metallic rhodium (Fm3̄m, No. 225), cleavage along a (111) plane doped with Sc at Rh sites, 4.0 Sc per nm² or 1 per 4 primitive cells of the plane, neutral cell, cut between atomic planes 2.19 Å apart by r2SCAN (remark: this method missed its lab check; r2SCAN probably overstates the clean faces' magnetism) → change in the relaxed work of separation per Sc atom (its segregation energy from the crystal to the new surface, negative if it embrittles) -0.24 eV, relative change in the relaxed work of separation (from the pure crystal's) -3.3 %